V2WTa2C5 (space group R3m) / HSE06 / electronic density of states near the Fermi level (within about 0.4 eV) 0.368 states/eV per atom
Zr5N5O2 (space group C2/m), neutral Zr vacancy (next to 5 N and 1 O), 36-atom cell / r2SCAN+SOC (remark: doubtful: the average over energy may be far from the value at the Fermi level itself, and can even change the other way) / electronic density of states near the Fermi level (within about 0.4 eV) 0.085 states/eV per atom
Zr5GeSb3 (space group P6_3/mcm), antimony-site bismuth, 1 in 12 / r2SCAN / electronic density of states near the Fermi level (within about 0.4 eV) 0.454 states/eV per atom
Rh12CoNi3 (space group P4/mmm), rhodium-site iridium (site 1 of 5), 8.33% Ir / LDA (VWN) / electronic density of states near the Fermi level (within about 0.4 eV) 1.544 states/eV per atom / spin polarisation in the vicinity of the Fermi level 0.30 % / maximum atom-resolved spin moment 1.468 μB
MgYAuCu (space group F-43m), gold-site silver, 1 in 8 / r2SCAN / electronic density of states near the Fermi level (within about 0.4 eV) 0.573 states/eV per atom
NbPt2SeS2Te3 (space group Cm) / HLE17 / electronic density of states near the Fermi level (within about 0.4 eV) 0.587 states/eV per atom
Ni2AgAl3 (space group P4/mmm), neutral N interstitial, 24-atom cell / HSE06 / electronic density of states near the Fermi level (within about 0.4 eV) 0.287 states/eV per atom
Hf11CdSi8 (space group I4/m) / AM05 / electronic density of states near the Fermi level (within about 0.4 eV) 0.536 states/eV per atom
Ti2RuZn (space group P4/mmm), neutral interstitial hydrogen, 32-atom cell / HSE06 / electronic density of states near the Fermi level (within about 0.4 eV) 0.307 states/eV per atom
Ti5AuIn4 (space group P4/mmm), neutral interstitial hydrogen, 40-atom cell / PBEsol / electronic density of states near the Fermi level (within about 0.4 eV) 0.873 states/eV per atom
Ta3Nb2Mo2P7 (space group P3m1) / HSE06 / electronic density of states near the Fermi level (within about 0.4 eV) 0.273 states/eV per atom
Ti2AlN (space group P6_3/mmc), aluminum-site platinum, 5.56% Pt / PBEsol / electronic density of states near the Fermi level (within about 0.4 eV) 0.450 states/eV per atom
LaPtGa2Ge (space group Fmm2) / MS0 / electronic density of states near the Fermi level (within about 0.4 eV) 0.325 states/eV per atom
Ca2PtPd (space group Fm-3m), palladium-site nickel, 1 in 8 / vdW-DF3-opt2 / electronic density of states near the Fermi level (within about 0.4 eV) 0.313 states/eV per atom
Pd3Cu4 (space group R-3), copper-site silver (next to 8 Cu), 1 in 16 / GAM (remark: doubtful) / electronic density of states near the Fermi level (within about 0.4 eV) 0.396 states/eV per atom
fluorite plutonium dioxide, neutral oxygen vacancy, 24-atom cell / TM (remark: doubtful) / electronic density of states near the Fermi level (within about 0.4 eV) 0.835 states/eV per atom / spin polarisation in the vicinity of the Fermi level 99.79 %
HfZr2CoNi2Al3 (space group Amm2) / r2SCAN / electronic density of states near the Fermi level (within about 0.4 eV) 0.623 states/eV per atom / Zr3CoNi2Al3–Hf3CoNi2Al3 mixing energy (P-62m endmembers as reference) 0.279 meV/atom
CaRh2GaSi (space group P4/nmm) / PBEsol (remark: doubtful: it relaxed to a cell whose proportions differ from the given one's by over 8%) / electronic density of states near the Fermi level (within about 0.4 eV) 0.383 states/eV per atom
Mn2CoS3O3 (space group Cm) / r2SCAN+rVV10 (remark: doubtful) / electronic density of states near the Fermi level (within about 0.4 eV) 0.393 states/eV per atom / spin polarisation in the vicinity of the Fermi level 68.91 %
Y2HfP3 (space group P-3m1), yttrium-site erbium, 1 in 8 / HSE06 / electronic density of states near the Fermi level (within about 0.4 eV) 0.271 states/eV per atom / spin polarisation in the vicinity of the Fermi level -31.96 % / net spin magnetic moment per cell 2.527 μB / maximum atom-resolved spin moment 2.519 μB
SrCd2SbBi (space group Cm) / AM05 / electronic density of states near the Fermi level (within about 0.4 eV) 0.070 states/eV per atom
Ba2MgAg3Sn4 (space group P-4m2) / SG4 / electronic density of states near the Fermi level (within about 0.4 eV) 0.431 states/eV per atom
HfZr3Se4Te4 (space group Cm), tellurium-site antimony (site 4 of 4), 25% Sb / HSE06+D3(BJ) / electronic density of states near the Fermi level (within about 0.4 eV) 0.211 states/eV per atom
Pt8In15Fe (space group F-43m) / revTPSS / electronic density of states near the Fermi level (within about 0.4 eV) 0.465 states/eV per atom / spin polarisation in the vicinity of the Fermi level -16.95 % / maximum atom-resolved spin moment 3.141 μB